DFT results

GGA-PBEsol predicts that vacancy-ordered double perovskite cesium hexachloroplumbate(IV) (remark: doubtful: it includes the strain energy of another functional's geometry) has a ΔE$_f$ of -1.42 eV per atom. r²SCAN predicts that monoclinic TiTa$_3$O$_8$ in P2/m, #10 (remark: doubtful: it includes the strain energy of another functional's geometry) has a ΔE$_f$ of -2.98 eV per atom. PET-OMat-S (machine-learned potential) gives a nanosheet of Nb$_3$SnS$_8$ a ΔE$_f$ of -0.78 eV per atom. GGA-PBEsol predicts that TaNbCN in R-3m has a ΔE$_f$ of -0.94 eV per atom.